Computed values

Rb4KNaAu2O2 [P4/mmm], -1.5% biaxial strain in the (001) plane by GGA-PBEsol → calculated Eg (direct) 0.353 eV
ZrGeO4 [P-4m2] by GGA-PBE → electron effective mass m* 0.26 m0
TiSn5N8 [F-43m] by GGA-PBEsol → calculated Eg 1.1 eV
ZrSbH3 [Cmcm] by PET-OMat-S (machine-learned potential) → formation enthalpy -0.2 eV/atom
half-Heusler magnesium silver antimonide, (001) in-plane biaxial strain of +2.4%, no out-of-plane cell relaxation by MACE-MPA-0 (machine-learned potential) (remark: without LO-TO splitting) → ω_max(Γ) 138 cm-1
Heusler MnNi2Ge by GGA-PBEsol → max. atomic spin moment ms 3.222 μ_B, Hill-averaged shear modulus GH 29.32 GPa, E_VRH 83.57 GPa, Poisson's ratio (Voigt–Reuss–Hill average) 0.425
YAl3Ga2N6 [P3m1] by PET-MAD-S 1.6 (machine-learned potential) → atomic volume 10 Å³/atom
W3MoS2Se6 [Pm], +3% uniaxial strain along [010] by PET-MAD-S 1.6+D3(BJ) (machine-learned potential) → atomic volume 20 Å³/atom